Crystal	Case	Method	Remark	Bader charge of the attacked Sn [e]	Bader charge of the leaving O [e]	Bader charge of the molecule's O [e]	Bader charge of the transferred H [e]
amorphous SnO₂ network	reaction Sn-O + CH3OH → Sn-OCH3 + H-O of one molecule with one Sn-O bond, at one 1.93 Å bond picked for a low transition state, with the attacked Sn bonded to 5 O, and the leaving O to 2 Sn at an angle of 141° to the bond, at the transition state	r2SCAN+rVV10	a learned potential made the glass; other bonds change too; the attacked bond doesn't fully break	2.55	-1.31	-1.18	0.63